First-principles data

compound & symmetry & system & functional & distance from Zr to its nearest atom (in the bulk, charge 0) [Å] & Löwdin charge of Zr (in the bulk, charge 0) [e] & relaxation volume (in the bulk, charge 0) [Å³] \\
\hline
cubic Si & Fd$\bar{3}$m, #227 & substitutional Zr on the Si site at the 30° Shockley partial dislocation, Burgers vector 1/6⟨112⟩, line along ⟨110⟩, glide plane (111), core structure: glide set, with its core atoms paired along the line, one defect per 15.4 Å of line & DFT (r2SCAN) & 2.54 & 0.62 & 6.6 \\